Computed values

* Hg11ZnS12 [P1]: r2SCAN meta-GGA mass per unit volume 7.32 g/cm^3, energy above the lowest-energy combination of other phases 51 meV/atom, cohesive energy 2.00 eV atom⁻¹
* W$_{12}$Si$_{23}$Bi$_{4}$As [I4/mmm]: r2SCAN meta-GGA mass per unit volume 10.01 g/cm^3
* NiMnO$_{2}$F$_{2}$ [P2/c]: r2SCAN+U mean atomic volume 10.1 Å³/atom
* LiPdH$_{3}$ [R$\bar{3}$c], spin-orbit: if heavy: isotropic Eliashberg theory in r2SCAN superconducting transition temperature from isotropic Eliashberg theory 4.3 K
* Ga$_{3}$Al$_{7}$Se$_{15}$ [Cm]: r2SCAN meta-GGA heat of formation -0.88 eV atom⁻¹
* Ag3SbS4 [Pmn21]: HSE06 hybrid DFT calculated E$_{gap}$ 1.33 eV
* Rb$_{4}$Pt [Cmcm]: r2SCAN+rVV10 charge-current spin polarization P$_{j}$ (majority spin positive) 0.00 %, v$_{F}$ (rms) 5.44 10⁵ m/s, smallest unscreened plasma frequency for any polarisation direction 1.67 eV, product of bulk resistivity and electron mean free path 39.1 10⁻¹⁶ Ω m², minimum ρλ over the transport axes 28.3 10⁻¹⁶ Ω m², (ρλ)_max (worst axis) 84.6 10⁻¹⁶ Ω m²
* LaAg$_{6}$Cd$_{5}$ [I4$_{1}$/a]: r2SCAN meta-GGA heat of formation -0.15 eV atom⁻¹